When Cl-substituted, OH-terminated amorphous InGaZnO4 (rearranged, 5.2 OH nm⁻² replaced) (1.16 nm² cell) is calculated with r2SCAN+rVV10 (remark: a rebuilt layer, which a real surface needn't reach; from a provisional projection; one patch of a glass that a learned potential made), the mean ICOHP of the intact back bonds to O before the modification (surface Zn bonded to 1 Cl of the added atoms) is -1.60 eV and the mean ICOHP of the intact back bonds to O after the modification (surface Zn bonded to 1 Cl of the added atoms) is -1.76 eV. When amorphous HfO2 with 6.7 OH per nm², after replacing 0.8 OH per nm² by Cl (1.20 nm² cell) is calculated with r2SCAN+rVV10 (remark: from a provisional projection; one patch of a glass that a learned potential made), the mean ICOHP of the intact back bonds to O before the modification (surface Hf bonded to 1 Cl of the added atoms) is -4.06 eV and the mean ICOHP of the intact back bonds to O after the modification (surface Hf bonded to 1 Cl of the added atoms) is -4.23 eV. When the siloxane-bridged (0001) surface of α-quartz SiO2, initially bare, after substitution of 2 Cl for each of 3.5 O atoms per nm² (1.44 nm² cell) is calculated with r2SCAN+rVV10 (remark: a rebuilt layer, which a real surface needn't reach; from a provisional projection), the mean ICOHP of the intact back bonds to O before the modification (lifted surface Si bonded to 1 Cl of the added atoms) is -9.12 eV and the mean ICOHP of the intact back bonds to O after the modification (lifted surface Si bonded to 1 Cl of the added atoms) is -8.78 eV.